Calculated properties

crystal, symmetry, case, functional, remark, result
monoclinic Ga2O3, -, "Sr incorporated on the Ga sublattice (Sr_Ga), charge +2, spin 3/2, on the Ga site with 6 O at a mean 2.00 Å, about Cs symmetry, nucleus: Ga with 4 O at 1.81 to 1.88 Å, 1.88 Å from the atom with the most spin, mean of 2 alike", HSE06, "a lower, rearranged state exists; a state with opposed spins is lower; the ground state is unsure", e²qQ/h for ⁶⁹Ga 22.7 MHz; η_EFG 0.80; spin density integrated over the atom's Voronoi cell -0.004 electrons; atomic s spin population ρs (PAW sphere) -0.003 electrons; net p-electron spin within the atom's projector augmented-wave sphere -0.006 electrons; d-orbital spin population in the atom's PAW sphere 0.004 electrons
wurtzite GaN, P63mc, "As on N's site next to Fe on Ga's site, charge +2, spin 5/2, about Cs symmetry, nucleus: Ga with 4 N at 1.91 to 1.98 Å, 2.78 Å from the atom with the most spin", DD-PBE0 on HSE06 geometries, "a state with opposed spins is lower; not HSE06's ground state; the sign means little, as η is near 1", e²qQ/h for ⁶⁹Ga -18.4 MHz